Computed values

According to rev-vdW-DF2, adsorbed CH3OH on Al/Sc-terminated Al3Sc(111) has a d(O_ads–Sc_surf), shortest of 2.25 Å, a length of the C–H bond in the adsorbed state of 1.10 Å, a length of the C–O bond in the adsorbed state of 1.45 Å and a length of the O–H bond in the adsorbed state of 0.98 Å.

According to rev-vdW-DF2, COOH adsorbed on the (010) surface of ScSi with mixed Sc/Si termination (lattice parameters c < a < b) (remark: the program warned about an electronic state) has a d(O_ads–Sc_surf), shortest of 2.14 Å, a d(C_ads–Sc_surf), shortest of 2.39 Å, a longest oxygen-carbon bond length in the adsorbate of 1.35 Å and a length of the O–H bond in the adsorbed state of 0.99 Å.